Simulation summary

Br7Mo3Rb (space group Cc, #9) / r²SCAN+U+rVV10 / density: 4.54 g/cm³ / energy above competing phases: 262 meV/atom
Ga2Se2Te (space group Cc, #9) / r²SCAN+rVV10 / density: 5.33 g/cm³ / energy above competing phases: 30 meV/atom / cohesive energy: 3.36 eV/atom